Simulation summary

Within DFT-PBEsol, cubic Ga3Y in Pm-3m, cubic is found to have an electron-phonon coupling constant λ of 0.667 and an electrons' mean free path at 300 K of 6.922 nm.

monoclinic WP2 was studied in vdW-DF-cx, where its density of states within about 0.2 eV of the Fermi level equals 0.288 states/eV per atom.

rhombohedral ordered Rb0.5K0.5H in R3m, rhombohedral was studied in vdW-DF, where its mean electron mass equals 0.48 m_e.

monoclinic AuCsO2 in C2/m, monoclinic was studied in DFT-PBEsol, where its volume equals 20 Å³/atom.